First-principles data

formula, system, theory, remark, result
"bare Si(100), with buckled dimers (p(2×2))", "F atom (bonded to Si of the surface) of reacted BF3 (split into BF2 (on Si) and F (on Si)), coverage 0.85 per nm²", PBEsol ΔSCF on r2SCAN+rVV10 geometries, "its lab check passed, but had no case like this; other products may be lower", binding energy Eb of the fluorine 1s level with respect to the vacuum level of the surface without adsorbates (calibrated to one measured line) 690.53 eV
bare RuAl(110), "F atom (bonded to Ti, and to Al of the surface; one of 2 alike) of intact adsorbed TiF4, coverage 1.00 per nm²", PBEsol ΔSCF on r2SCAN+rVV10 geometries, "its lab check passed, but had no case like this", "F 1s binding energy (referenced to the Fermi level, calibrated to one measured line) 684.63 eV"
clean amorphous InGaZnO4, "F atom (bonded to 2 Zn of the surface) of reacted ClF3 (split into ClF2 (on In and O) and F (on Zn)), 0.86 nm⁻² coverage", PBEsol ΔSCF on r2SCAN+rVV10 geometries, "its lab check passed, but had no case like this; one small patch, and a learned potential made the glass; other products may be lower", binding energy Eb of the fluorine 1s level with respect to the vacuum level of the surface without adsorbates (calibrated to one measured line) 689.78 eV
pristine rhodium (111) substrate, "F atom (bonded to C; one of 2 alike) of intact adsorbed CF2, 1.01 nm⁻² coverage", r2SCAN ΔSCF on r2SCAN+rVV10 geometries, "its lab check passed, but had no case like this", "F 1s binding energy (referenced to the Fermi level, calibrated to one measured line) 685.50 eV"
hydroxylated (001) face of anatase-phase TiO2 bearing 4.7 terminal OH groups per square nanometer, "F atom (bonded to 2 Ti of the surface) of reacted MoF6 (split into F5MoO (with O from the slab, on Ti) and F (on Ti)), 0.78 nm⁻² coverage", r2SCAN ΔSCF on r2SCAN+rVV10 geometries, "its lab check passed, but had no case like this; the real surface's full reconstruction is left out; other products may be lower", binding energy Eb of the fluorine 1s level with respect to the vacuum level of the surface without adsorbates (calibrated to one measured line) 690.38 eV
Ru(0001) with 1 ML of H in fcc sites, "F atom (bonded to Ru of the surface; F-surface Ru 2.10 Å) of reacted ClF3 (split into ClF2 (on Ru) and F (on Ru)), 0.99 nm⁻² coverage", PBEsol ΔSCF on r2SCAN+rVV10 geometries, "its lab check passed, but had no case like this; other products may be lower", "F 1s binding energy (referenced to the Fermi level, calibrated to one measured line) 682.71 eV"
amorphous Al2O3 with 7.2 F per nm², "F atom (bonded to Al of the surface) of intact adsorbed ClF3, coverage 0.90 per nm²", PBEsol ΔSCF on r2SCAN+rVV10 geometries, "its lab check passed, but had no case like this; one small patch, and a learned potential made the glass; the surface is metastable, as it has a lower form; partly dissociated, with a bond stretched by over 18%; a bond of the surface opens", binding energy Eb of the fluorine 1s level with respect to the vacuum level of the surface without adsorbates (calibrated to one measured line) 691.96 eV
gaseous carbon tetrafluoride (CF4), "F atom (bonded to C; one of 4 alike), isolated molecular species", HSE06 ΔSCF on r2SCAN+rVV10 geometries, -, "F 1s binding energy (referenced to the vacuum level, calibrated to one measured line) 695.42 eV; F 1s binding energy minus that of F bonded to H in gaseous HF 1.11 eV"
Ir(111) surface with a 1/4 ML (2×2) oxygen overlayer in fcc hollow sites, "F atom (in F2S; bonded to S; one of 2 alike) of reacted SF4 (split into F2OS (with O from the slab, on Ir) and 2 × F (on Ir)), 0.98 nm⁻² coverage", RPBE ΔSCF on r2SCAN+rVV10 geometries, "its lab check passed, but had no case like this; other products may be lower", "F 1s binding energy (referenced to the Fermi level, calibrated to one measured line) 685.80 eV"
amorphous InGaZnO4 capped with amorphous SiO2 (model no. 2), added F atom (bonded to 1 Ga at 1.86 Å and 1 Zn at 2.06 Å with an angle of 126°; 3.9 Å into the amorphous InGaZnO4 from the interface) at an O vacancy with added 2 F (charge 0; 2.9 Å into the amorphous InGaZnO4 from the interface) in a stack, r2SCAN ΔSCF on HSE06 geometries, atoms' shifts narrowly missed their lab check; one small model of the interface; includes a wider rearrangement of the stack, "XPS binding energy of F 1s from the valence-band edge of amorphous InGaZnO4, with single-line calibration to experiment 683.45 eV"
clean (100) surface of TiN, "F atom (bonded to W; one of 2 alike) of intact adsorbed WF6, 0.86 nm⁻² coverage", PBEsol ΔSCF on r2SCAN+rVV10 geometries, "its lab check passed, but had no case like this", "F 1s binding energy (referenced to the Fermi level, calibrated to one measured line) 683.78 eV"
"clean (010) face of orthorhombic NiSi (Pnma, shortest axis b)", "F atom (in F5Mo; bonded to Mo, and to Ni of the surface) of reacted MoF6 (split into F4Mo (on Ni and Si) and 2 × F (on Si)), 0.89 nm⁻² coverage", RPBE ΔSCF on r2SCAN+rVV10 geometries, "its lab check passed, but had no case like this; the thin slab distorts; the surface is metastable, as it has a lower form; other products may be lower", "F 1s binding energy (referenced to the Fermi level, calibrated to one measured line) 683.98 eV"
pristine aluminum (111) substrate, "F atom (in F5Mo; bonded to Mo) of the adsorbed product of the step MoF6 → MoF5* + F*, 0.91 nm⁻² coverage", RPBE ΔSCF on r2SCAN+rVV10 geometries, "its lab check passed, but had no case like this; the product may have lower forms; a charge-transfer final state, so the main line may lie higher", "F 1s binding energy (referenced to the Fermi level, calibrated to one measured line) 683.26 eV"
clean Si-Co-Si trilayer-terminated CoSi2(111), "F atom (bonded to Si of the surface; one of 3 alike) of reacted ClF3 (split into Cl (on Si) and 3 × F (on Si)), 0.91 nm⁻² coverage", r2SCAN ΔSCF on r2SCAN+rVV10 geometries, "its lab check passed, but had no case like this; other products may be lower", "F 1s binding energy (referenced to the Fermi level, calibrated to one measured line) 685.00 eV"
hydroxyl-covered monoclinic HfO2(-111) with OH densities of 2.3 nm⁻² (terminal) and 2.3 nm⁻² (bridging), "F atom (bonded to C; F-C 1.31 Å) of intact adsorbed hexafluorobutadiene, 0.76 nm⁻² coverage", r2SCAN ΔSCF on r2SCAN+rVV10 geometries, "its lab check passed, but had no case like this; a bond of the surface opens", binding energy Eb of the fluorine 1s level with respect to the vacuum level of the surface without adsorbates (calibrated to one measured line) 693.29 eV
"silylated SiO2 (α-cristobalite, (101) face) with 2.4 –OSi(CH₃)₃ and 2.4 residual OH per nm²", "F atom (bonded to C of the surface; accepting an H bond from O) of reacted F2 (split into F (on Si) and CH3F (with CH3 from the slab, with no bond to the surface)), 0.61 nm⁻² coverage", r2SCAN ΔSCF on r2SCAN+rVV10 geometries, "its lab check passed, but had no case like this; one of several forms of this termination; other products may be lower", binding energy Eb of the fluorine 1s level with respect to the vacuum level of the surface without adsorbates (calibrated to one measured line) 691.67 eV